Calculated properties

Q: What does DFT-r2SCAN give for rhombohedral Fe2 O6 Sc1 Ti1 (R3) (remark: not the ground state; doubtful: it includes the strain energy of another functional's geometry)?
A: The ΔE_mix vs. R32 TiFeO3 and R32 ScFeO3 is -25.71 meV/atom.